DFT results

| crystal | symmetry | method | remark | result |
|---|---|---|---|---|
| Cd2SiO4 | Fddd | r²SCAN | - | percent change of axes for 1 percent of volume (a) 0.37; percent change of axes for 1 percent of volume (b) 0.53; percent change of axes for 1 percent of volume (c) 0.09 |
| perrierite-type Sr4Ti5Si4O22 | No. 12 | r²SCAN | - | percent change of axes for 1 percent of volume (a) 0.50; percent change of axes for 1 percent of volume (b) 0.25; percent change of axes for 1 percent of volume (c) 0.27 |
| paramontroseite vanadium dioxide | - | r2SCAN+U | In frozen waves, with the same functional and other k-points, the mode nearest to the one at 193i cm⁻¹ lies at 177i, so that frequency is doubtful; In frozen waves, with the same functional and other k-points, the mode nearest to the one at 264 cm⁻¹ lies at 250, so that frequency is doubtful | percent change of axes for 1 percent of volume (a) 0.46; percent change of axes for 1 percent of volume (b) 0.15; percent change of axes for 1 percent of volume (c) 0.38 |
| wolframite-type magnesium tungstate | No. 13 | r²SCAN | - | percent change of axes for 1 percent of volume (a) 0.37; percent change of axes for 1 percent of volume (b) 0.38; percent change of axes for 1 percent of volume (c) 0.26 |
| CaRu2P2 | No. 139 | r²SCAN | - | percent change of axes for 1 percent of volume (a) 0.11; percent change of axes for 1 percent of volume (c) 0.78 |
| Fe2TiO5 (ferric titanate) | No. 15 | r2SCAN+U | - | percent change of axes for 1 percent of volume (a) 0.40; percent change of axes for 1 percent of volume (b) 0.29; percent change of axes for 1 percent of volume (c) 0.37 |
| CaAl12Si4O27 | No. 147 | r²SCAN | - | percent change of axes for 1 percent of volume (a) 0.33; percent change of axes for 1 percent of volume (c) 0.35 |
| Zr5CuBi3 | No. 193 | r²SCAN | - | percent change of axes for 1 percent of volume (a) 0.33; percent change of axes for 1 percent of volume (c) 0.34 |